First-principles data

r2SCAN+rVV10 run on SnTl4Te3 (I4/mcm) finished: theoretical density = 8.58 g/cc, energy above the lowest-energy combination of other phases = -2 meV per atom, cohesion energy = 2.86 eV per atom [expt.: density = 8.65 g/cm³ (tetragonal, calculated from lattice parameters, X-ray density)]
r2SCAN run on Ni2SrP2 (I4/mmm) finished: theoretical density = 5.27 g/cc, energy above the lowest-energy combination of other phases = -1 meV per atom, cohesion energy = 4.45 eV per atom, density of states at the Fermi level = 0.59 per eV per atom
r2SCAN run on AgNb3Hf2 (P4/mmm) finished: theoretical density = 10.71 g/cc, cohesion energy = 5.83 eV per atom, density of states at the Fermi level = 0.869 per eV per atom
r2SCAN+rVV10 run on AgAsSe2 (R-3m) finished: theoretical density = 6.70 g/cc, energy above the lowest-energy combination of other phases = 42 meV per atom, cohesion energy = 3.01 eV per atom
r2SCAN run on AlLi8N (P3m1) finished: theoretical density = 0.85 g/cc, energy above the lowest-energy combination of other phases = 23 meV per atom, cohesion energy = 2.40 eV per atom, density of states at the Fermi level = 0.37 per eV per atom
r2SCAN+rVV10 run on Al2Ga3SbAs4 (Cm) finished: theoretical density = 4.80 g/cc, energy above the lowest-energy combination of other phases = 19 meV per atom, cohesion energy = 3.60 eV per atom
r2SCAN run on AcThBiTe (P4/mmm) finished: theoretical density = 9.20 g/cc, energy above the lowest-energy combination of other phases = 109 meV per atom, cohesion energy = 4.68 eV per atom, density of states at the Fermi level = 0.69 per eV per atom
r2SCAN run on NbLi3S4 (P-43m) finished: theoretical density = 1.80 g/cc, energy above the lowest-energy combination of other phases = 50 meV per atom, cohesion energy = 4.18 eV per atom [expt.: NbLi3S4 (rock salt): density = 2.92 g/cm³ (powder, mechanochemically prepared, may contain amorphous phase, gas pycnometry)]
r2SCAN+rVV10 run on TaBiSe2 (P-6m2) finished: theoretical density = 9.51 g/cc, energy above the lowest-energy combination of other phases = 34 meV per atom, cohesion energy = 4.74 eV per atom, density of states at the Fermi level = 0.28 per eV per atom
r2SCAN run on Cs3Rh6Pb2Bi4 (I4/mmm) finished: theoretical density = 8.49 g/cc, energy above the lowest-energy combination of other phases = 30 meV per atom, cohesion energy = 3.56 eV per atom, density of states at the Fermi level = 0.30 per eV per atom
PBEsol run on InRbH3 (Pm-3m) finished: theoretical density = 4.41 g/cc, density of states at the Fermi level = 0.13 per eV per atom
r2SCAN run on NaOCN (P63mc) finished: theoretical density = 1.94 g/cc, cohesion energy = 5.12 eV per atom